First-principles data

## interstitial O in amorphous In-Zn oxide (In:Zn = 1:1), charge -1, with O bonded to Zn at 1.97 Å, Zn at 2.04 Å, In at 2.14 Å
r²SCAN results
remark: a learned potential made the glass
Bader partial charge on that oxygen: -0.88 e

## interstitial oxygen in amorphous indium gallium oxide (In:Ga = 1:1), charge -1, with O bonded to Ga at 1.99 Å, In at 2.11 Å, In at 2.12 Å, In at 2.32 Å
r²SCAN results
remark: a learned potential made the glass
Bader partial charge on that oxygen: -1.30 e

## interstitial oxygen in amorphous indium gallium oxide (In:Ga = 1:5), charge -1, bonds r(Ga–O) = 1.99 Å and 2.00 Å, r(In–O) = 2.11 Å
r²SCAN results
remark: a learned potential made the glass
Bader partial charge on that oxygen: -1.01 e

## interstitial O in amorphous Ga-Zn oxide (Ga:Zn = 1:5), charge -1, with O bonded to Ga at 1.92 Å, Zn at 1.96 Å, Zn at 2.05 Å
r²SCAN results
remark: a learned potential made the glass
Bader partial charge on that oxygen: -1.12 e

## oxygen interstitial (O_i) in a-In-Ga-Zn-O with In:Ga:Zn = 3:2:1, charge -1, bonds r(Ga–O) = 1.97 Å and 2.11 Å, r(In–O) = 2.15 Å
r²SCAN results
remark: a learned potential made the glass
Bader partial charge on that oxygen: -1.13 e

## interstitial O in amorphous In-Ga-Zn oxide (In:Ga:Zn = 4:1:1), charge -1, with O bonded to In at 2.24 Å, In at 2.35 Å, In at 2.45 Å
r²SCAN results
remark: a learned potential made the glass
Bader partial charge on that oxygen: -0.88 e

## O interstitial in amorphous InGaZnO4 (cooling rate 270 K/ps), charge -1, with O bonded to Zn at 1.96 Å, Ga at 1.98 Å
r²SCAN results
remark: a learned potential made the glass
Bader partial charge on that oxygen: -0.89 e

## oxygen interstitial (O_i) in a-In-Ga-Zn-O with In:Ga:Zn = 5:1:6, charge -1, with O bonded to Zn at 1.96 Å, In at 2.14 Å, In at 2.22 Å, Ga at 2.34 Å
r²SCAN results
remark: a learned potential made the glass
Bader partial charge on that oxygen: -1.13 e